Calculated properties

With PBEsol, we obtain for AsCuO4Pb (P-1) an atomic volume of 15.1 A^3/atom. With MACE-MPA-0 (machine-learned potential), we obtain for AsTeY2 (C2/m) an atomic volume of 27.0 A^3/atom.